Computed values

compound, functional, remark, "k_hop,down per path (T = 25 °C) [s⁻¹]", "k_hop,down per path (T = 100 °C) [s⁻¹]", "k_hop,down per path (T = 250 °C) [s⁻¹]", "k_hop,down per path (T = 400 °C) [s⁻¹]"
single Cu adatom at a B-type step on Cu(111) with Sn in every other edge site, transition-state theory on PBEsol with r2SCAN+rVV10's prefactor, "the same calculation in r2SCAN+rVV10 missed its lab check on barriers; the adatom is metastable, as it's lower once it enters or rearranges the surface; the added element's arrangement is assumed", 36, 5600, 1.7e+06, 4.2e+07
single Ru adatom at a square-microfaceted A step of Ru(0001) whose edge has Ge in every third site, transition-state theory on PBEsol, the same calculation in r2SCAN+rVV10 missed its lab check on barriers; functionals disagree on its spin; the added element's arrangement is assumed, 0.00045, 0.65, 2600, 260000